PBE run on Ge2SiC in P3m1, neutral Si-on-Ge antisite (next to 3 C and 1 Si), 36-atom cell, from the pure elements finished: formation energy E_f = -0.36 eV
PBEsol run on Al4PAs3 in Amm2, orthorhombic, neutral aluminum vacancy (V(Al)) (next to 3 As and 1 P), 32-atom supercell, referenced to the pure elements finished: formation energy E_f = 4.22 eV